Calculations on the Ba3P14(10-1)/SnS2(0001) interface with r2SCAN+rVV10 with HSE06 band edges yield a valence offset (film less substrate) of 0.58 eV and a conduction offset (film less substrate) of 0.73 eV.
With r2SCAN+rVV10 with HSE06 band edges, we obtain for the YPtSb(110)/cubic C(111) interface a valence offset (film less substrate) of 1.21 eV and a conduction offset (film less substrate) of -3.45 eV.
With r2SCAN+rVV10 with HSE06 band edges, we obtain for the Si(111)/BaTiSi3O9(0001) interface a valence offset (film less substrate) of 3.10 eV and a conduction offset (film less substrate) of -0.85 eV.
Calculations on the AlN(11-20)/ilmenite-type CaSnO3(0001) interface with r2SCAN+rVV10 with HSE06 band edges yield a valence offset (film less substrate) of 1.69 eV and a conduction offset (film less substrate) of 2.53 eV.
Calculations on the AlInN2(100) [wurtzite (11-20)]/Cu2O(111) interface with r2SCAN+rVV10 with HSE06 band edges yield a valence offset (film less substrate) of -0.59 eV and a conduction offset (film less substrate) of -0.02 eV.
Calculations on the In4Se3(010)/cubic CdS(100) interface with r2SCAN+rVV10 with HSE06 band edges yield a valence offset (film less substrate) of 1.97 eV and a conduction offset (film less substrate) of 0.48 eV.
Calculations on the Y6WO12(10-11)/SiO2(101) [I-42d] interface with r2SCAN+rVV10 with HSE06 band edges yield a valence offset (film less substrate) of 2.21 eV and a conduction offset (film less substrate) of -1.20 eV.
With r2SCAN+rVV10 with HSE06 band edges, we obtain for the Mg2Ge(110)/KPrO2(10-14) interface (remark: 4f levels left out) a valence offset (film less substrate) of 3.49 eV and a conduction offset (film less substrate) of -1.12 eV.
With r2SCAN+rVV10, we obtain for the Si(110)/CuBr(110) interface (remark: this method missed its lab check) a valence offset (film less substrate) of -0.63 eV and a conduction offset (film less substrate) of -0.75 eV.
With r2SCAN+rVV10 with HSE06 band edges, we obtain for the Y2SiO5(11-1)/LaBr3(10-10) interface a valence offset (film less substrate) of -0.57 eV and a conduction offset (film less substrate) of 1.59 eV.
With r2SCAN+rVV10 with HSE06 band edges, we obtain for the tetragonal ZrO2(001)/triclinic HfZrO4(001) [baddeleyite (001)] interface a valence offset (film less substrate) of -0.59 eV and a conduction offset (film less substrate) of -0.27 eV.
Calculations on the Ba2MgWO6(110)/cubic La2O3(110) interface with r2SCAN+rVV10 with HSE06 band edges yield a valence offset (film less substrate) of -0.76 eV and a conduction offset (film less substrate) of -1.38 eV.
Calculations on the 4H SiC(11-20)/Lu2O3(100) interface with r2SCAN+rVV10 with HSE06 band edges yield a valence offset (film less substrate) of 1.74 eV and a conduction offset (film less substrate) of -0.84 eV.
With r2SCAN+rVV10 with HSE06 band edges, we obtain for Cc Cu2SiS3(010) on C2/c Bi2Ti4O11(100) a valence offset (film less substrate) of 1.95 eV and a conduction offset (film less substrate) of 0.90 eV.
With r2SCAN+rVV10 with HSE06 band edges, we obtain for the tetragonal GeO2(100)/ThOTe(001) interface a valence offset (film less substrate) of -3.70 eV and a conduction offset (film less substrate) of -0.49 eV.
With r2SCAN+rVV10 with HSE06 band edges, we obtain for I4/mmm K2HgO2(001) on C2/c SrAl4O7(110) a valence offset (film less substrate) of 0.68 eV and a conduction offset (film less substrate) of -1.62 eV.